First-principles data

TiIn (No. 123) | r2SCAN | calculated density 6.98 g/cm³ | cohesive energy E<sub>c</sub> 3.80 eV per atom | DOS(E<sub>F</sub>) 0.376 per eV per atom